Calculated properties

Mg3ZnO4 in P3m1 by DFT-r2SCAN => mean κ_lat (T = 300 K) 43.00 W/m-K, phonon thermal conductivity perpendicular to the c-axis at 300 K 53.27 W/m-K, c-axis κ_lat at 300 K 22.47 W/m-K, κ_l,avg (300 K, no isotope scattering) 46.85 W/m-K
zinc-blende MgSe, (110) biaxial strain, ε = -0.75% by PET-MAD-S 1.6 (machine-learned potential) => mean κ_lat (T = 300 K) 24.78 W/m-K, κ_l,avg (300 K, no isotope scattering) 27.45 W/m-K
GaB2N2P in I-4m2, at 9 GPa by PET-OMat-S (machine-learned potential) => mean κ_lat (T = 300 K) 62.21 W/m-K, phonon thermal conductivity perpendicular to the c-axis at 300 K 72.59 W/m-K, κ_l,avg (300 K, no isotope scattering) 66.15 W/m-K
monoclinic HfGe₃O₈ in C2/m by PET-OMat-S (machine-learned potential) => mean κ_lat (T = 300 K) 9.830 W/m-K, κ_l,avg (300 K, no isotope scattering) 9.989 W/m-K
orthorhombic GaAl₂N₃ in Imm2, (001) biaxial strain, ε = -2% by PET-MAD-S 1.6+D3(BJ) (machine-learned potential) => mean κ_lat (T = 300 K) 126.5 W/m-K, κ_l,avg (300 K, no isotope scattering) 133.8 W/m-K
rhombohedral ordered Mg₀.₅Cd₀.₅O in R3̄m, (0001) biaxial strain, ε = +1.6% by PET-OMAD-S (machine-learned potential) => mean κ_lat (T = 300 K) 5.976 W/m-K, phonon thermal conductivity perpendicular to the c-axis at 300 K 6.068 W/m-K, c-axis κ_lat at 300 K 5.792 W/m-K, κ_l,avg (300 K, no isotope scattering) 6.081 W/m-K
orthorhombic CN in Pnnm, (010) biaxial strain, ε = +1% by PET-OMAD-S (machine-learned potential) => mean κ_lat (T = 300 K) 432.9 W/m-K, κ_l,avg (300 K, no isotope scattering) 441.6 W/m-K
rhombohedral ordered Cd₀.₅Zn₀.₅S in R3m by PET-OMat-S (machine-learned potential) => mean κ_lat (T = 300 K) 7.247 W/m-K, phonon thermal conductivity perpendicular to the c-axis at 300 K 7.910 W/m-K, c-axis κ_lat at 300 K 5.922 W/m-K, κ_l,avg (300 K, no isotope scattering) 7.478 W/m-K
boron subarsenide (B₆As) by PET-OMAD-S (machine-learned potential) => mean κ_lat (T = 300 K) 86.97 W/m-K, phonon thermal conductivity perpendicular to the c-axis at 300 K 91.13 W/m-K, c-axis κ_lat at 300 K 78.63 W/m-K, κ_l,avg (300 K, no isotope scattering) 93.55 W/m-K; vs measured: thermal conductivity = 1.2 W/(cm K) (boron carbide type, rhombohedral, 300 K, crystal orientation not reported), thermal conductivity = 1.2 W/(cm K), or 120 W/(m K) (single crystal, 298 K)
CdHgS2 in P-4m2 by PET-OMat-S (machine-learned potential) => mean κ_lat (T = 300 K) 2.022 W/m-K, phonon thermal conductivity perpendicular to the c-axis at 300 K 2.289 W/m-K, c-axis κ_lat at 300 K 1.488 W/m-K, κ_l,avg (300 K, no isotope scattering) 2.044 W/m-K
trigonal ordered ZnTe₀.₈₇₅S₀.₁₂₅ in P3m1 by DFT-r2SCAN => mean κ_lat (T = 300 K) 9.046 W/m-K, phonon thermal conductivity perpendicular to the c-axis at 300 K 8.968 W/m-K, c-axis κ_lat at 300 K 9.203 W/m-K, κ_l,avg (300 K, no isotope scattering) 9.331 W/m-K
α-LiMgP by DFT-PBEsol => mean κ_lat (T = 300 K) 11.17 W/m-K, κ_l,avg (300 K, no isotope scattering) 11.54 W/m-K
trigonal ordered Sc₀.₂₅Ga₀.₂₅Al₀.₅N in P3m1, under 3 GPa pressure by PET-OMat-S (machine-learned potential) => mean κ_lat (T = 300 K) 66.82 W/m-K, phonon thermal conductivity perpendicular to the c-axis at 300 K 84.96 W/m-K, c-axis κ_lat at 300 K 30.55 W/m-K, κ_l,avg (300 K, no isotope scattering) 68.33 W/m-K
orthorhombic GaBN₂ in Pmc2₁ by DFT-r2SCAN => mean κ_lat (T = 300 K) 60.86 W/m-K, κ_l,avg (300 K, no isotope scattering) 65.28 W/m-K
tetragonal AlB₂N₂P in I4̄m2, under 5 GPa pressure by PET-OMat-S (machine-learned potential) => mean κ_lat (T = 300 K) 64.54 W/m-K, phonon thermal conductivity perpendicular to the c-axis at 300 K 69.44 W/m-K, c-axis κ_lat at 300 K 54.73 W/m-K, κ_l,avg (300 K, no isotope scattering) 66.20 W/m-K
KLiCdSe2 in P3m1 by DFT-r2SCAN => mean κ_lat (T = 300 K) 1.942 W/m-K, phonon thermal conductivity perpendicular to the c-axis at 300 K 2.348 W/m-K, c-axis κ_lat at 300 K 1.129 W/m-K, κ_l,avg (300 K, no isotope scattering) 1.967 W/m-K
cubic LiZrPdAl in F4̄3m by DFT-r2SCAN => mean κ_lat (T = 300 K) 12.36 W/m-K, κ_l,avg (300 K, no isotope scattering) 13.21 W/m-K
AlB2N3 in P3m1, -1% biaxial strain in the (11-20) plane by PET-OMAD-S (machine-learned potential) => mean κ_lat (T = 300 K) 125.5 W/m-K, phonon thermal conductivity perpendicular to the c-axis at 300 K 147.3 W/m-K, c-axis κ_lat at 300 K 81.92 W/m-K, κ_l,avg (300 K, no isotope scattering) 134.9 W/m-K
ZnSe by PET-MAD-S 1.6 (machine-learned potential) => mean κ_lat (T = 300 K) 22.01 W/m-K, κ_l,avg (300 K, no isotope scattering) 23.43 W/m-K; vs measured: thermal conductivity = 19 W/(m K) (sphalerite)
tetragonal ordered Hg₀.₅Zn₀.₅Se in P4̄m2, under 3 GPa pressure by PET-MAD-S 1.6+D3(BJ) (machine-learned potential) => mean κ_lat (T = 300 K) 1.039 W/m-K, phonon thermal conductivity perpendicular to the c-axis at 300 K 1.233 W/m-K, c-axis κ_lat at 300 K 0.652 W/m-K, κ_l,avg (300 K, no isotope scattering) 1.045 W/m-K
rhombohedral ordered CaS₀.₅Se₀.₅ in R3̄m, (0001) biaxial strain, ε = +0.75% by PET-OMAD-S (machine-learned potential) => mean κ_lat (T = 300 K) 8.363 W/m-K, phonon thermal conductivity perpendicular to the c-axis at 300 K 8.180 W/m-K, c-axis κ_lat at 300 K 8.729 W/m-K, κ_l,avg (300 K, no isotope scattering) 8.749 W/m-K
orthorhombic RbCuO₂ in Cmcm by DFT-PBEsol (remark: doubtful) => mean κ_lat (T = 300 K) 4.394 W/m-K, κ_l,avg (300 K, no isotope scattering) 4.432 W/m-K
monoclinic SrO₂ in C2/c by DFT-PBEsol => mean κ_lat (T = 300 K) 4.513 W/m-K, κ_l,avg (300 K, no isotope scattering) 4.521 W/m-K
BaMgTe2 in Pnma by DFT-r2SCAN => mean κ_lat (T = 300 K) 1.329 W/m-K, κ_l,avg (300 K, no isotope scattering) 1.355 W/m-K